According to r²SCAN+SOC, a neutral Cu-on-Mg antisite in MgLa2Cu3Zn4 [P-4m2] (40-atom cell, from the pure elements) (remark: doubtful: it includes the strain energy of another functional's geometry) has a defect formation energy of 0.15 eV.
According to r2SCAN, IrSiY2 (010) [Amm2] (8.3-Å-thick slab) has a mean distance to the nearest neighbour of 2.635 Å, a distance between the film's outermost nuclei of 6.202 Å and a shortest distance between two atoms of 2.305 Å.
At the r²SCAN+D3(BJ)-ATM level, neutral hydrogen in an interstitial position (H_i) in Cu2O4Sc [I4_1/a] (supercell size: 28 atoms, reference: pure elements) (remark: doubtful: it includes the strain energy of another functional's geometry) shows a defect formation energy of -0.27 eV.
At the HSE06 level, LiNbO2 [R3m] shows a theoretical smallest direct gap of 2.485 eV.
According to r²SCAN+rVV10, a two-dimensional structure of CrHfS2Te2 [P2/m] (number of layers: 1) has a theoretical band gap of 0.00 eV.
At the r2SCAN level, Au2Nb2Rh (010) [Immm] (8.0-Å-thick slab) shows a surface energy of 2.17 J/m2.
At the HSE06 level, the (001) surface of Ba2TaN3 [C2/c] (19.7 Å film) shows a theoretical smallest direct gap of 2.846 eV.
At the PBEsol+DMFT level, MnNi2Sc3 (110) [P4/mmm] (4.4-Å-thick slab) shows a largest lasting moment of a d shell in the paramagnet of 3.180 μB and a largest instantaneous moment of a d shell of 3.397 μB.
At the PBEsol level, CoNi2Pt (110) [P4mm] (5.5-Å-thick slab) shows a surface energy of 2.53 J/m2.
At the r2SCAN level, the (101) surface of AuGaSe2 [P42/m] (13.2 Å film) shows an ionization energy of 6.13 eV.
According to LDA, BBaPd4 [Pnma] has a density of states within about 0.4 eV of the Fermi level of 0.302 states/eV per atom.
According to PBEsol, a neutral vacancy on the phosphorus sublattice (V_P) (site 2 of 2) in ordered TaAs0.4P0.6 [P-6m2] (supercell size: 30 atoms, reference: pure elements) has a defect formation energy of 4.76 eV.